Computed values

[ωB97M-V//ωB97X-D3(BJ)] gaseous Cu(NH3), name: amminecopper (remark: the ion is at best metastable): change in the anion's energy on relaxing from the neutral's geometry = -0.01 eV
[ωB97M-V//ωB97X-D3(BJ)] gaseous TaS, name: tantalum monosulfide (remark: a ground state's spin is unsure; spin-contaminated): change in the anion's energy on relaxing from the neutral's geometry = -0.09 eV